First-principles data

Calculations on the band of the antisymmetric Si-C stretch of CH3 bonded to Si (mixed with the rock of CH3 bonded to Si; one mode per cell) at the reacting site before the step O-SiMe3* + GaMe3 → O-GaMe2* + SiMe4 (earlier: SiMe3(NMe2) binds at O-H and loses NMe2 as HNMe2) on α-cristobalite SiO2(101) surface with 4.9 single silanol groups per nm² (simulation cell of 1.6 nm²) with rev-vdW-DF2 yield a mean length of the bonds involved in the stretch of 1.871 angstrom.